Calculated properties

[DFT (r2SCAN)] C [Fd3̄m, No. 227], sheared along [11̄0] on (110), cell otherwise free to relax: linear-elastic shear modulus = 498 GPa
[DFT (r2SCAN)] lithium niobium oxide (LiNbO₃) [R3c, No. 161], LiNbO₃-type phase, under pure shear stress on (011̄2) along [011̄1̄]: linear-elastic shear modulus = 78 GPa